double perovskite Sr2InNbO6 in P21/c, T = 600 K | r²SCAN | lattice thermal conductivity along the a axis: 2.1 W/m·K | κ_L along b: 2.0 W/m·K | κ_L,c: 2.1 W/m·K
FeGaRuO6 in P-31c | r²SCAN+U | average on-site harmonic force constant for iron: 140 N/m | average on-site harmonic force constant for gallium: 239 N/m | average on-site harmonic force constant for ruthenium: 551 N/m | average on-site harmonic force constant for oxygen: 205 N/m
SrCaCr(PO4)2 in P-1 | HSE | high-frequency dielectric constant ε_∞: 2.89 | refraction index: 1.70 | birefringence δ: 0.046 | below-bandgap Fresnel reflectance: 0.067 | optical polarizability: 15.2 Å³ per formula unit
Ge3As2Se6 in R-3m | r²SCAN+rVV10 | cell volume per atom: 22.4 Å^3/atom
ThCuPO in P4/nmm | r²SCAN | closest Th–O contact distance: 2.39 angstrom | closest Cu–P contact distance: 2.40 angstrom
Al2SiSe in I-42d, T = 300 K | r²SCAN | cubic force at classical thermal amplitudes (% of harmonic): 18 | percentage contribution of four-phonon processes to the scattering of heat-carrying phonons: 7 | coherences' conductivity κ_C as a percentage of total lattice thermal conductivity: 1
Pd7Ga3 in C2/m | r²SCAN | ω_p: 3.9 eV | Fermi velocity v_F (rms): 0.54 ×10⁶ m/s | total density of states at E_F (spin up + spin down): 0.29 per eV per atom | electron-phonon interaction constant λ_el-ph: 0.25 | electron-phonon coupling parameter for transport: 0.25 | phonon energy at 50% of the integrated transport EPC strength λ_tr: 11 meV
BiInSe2 in R3m, hole-type charge carriers | r²SCAN + spin-orbit coupling (remark: The undoped crystal's own electrons and holes change the coefficient by 10 μV/K or more up to 10¹⁸ per cm³ at 300 K, up to 10¹⁹ at 600 K and up to 10²⁰ at 900 K, and the second set's often at heavier doping and lower temperature too. Those values hang on the gap, and on giving electrons and holes the same relaxation time. r2SCAN usually makes a gap too narrow. HSE06 gives these bands a gap of 0.20 eV) | S at carrier concentration 1e+18 cm⁻³ and T = 300 K: 350 μV K⁻¹ | S at carrier concentration 1e+19 cm⁻³ and T = 300 K: 196 μV K⁻¹ | S at carrier concentration 1e+20 cm⁻³ and T = 300 K: 117 μV K⁻¹ | S at carrier concentration 1e+21 cm⁻³ and T = 300 K: 46 μV K⁻¹